{"formula": "CoAg4Al3", "sg": "R3m", "case": "neutral Al on the Ag site (Al_Ag) (site 1 of 4), 32-atom cell", "xc": "PBEsol", "remark": "doubtful", "net spin magnetization integrated over the cell [μB]": 1.956}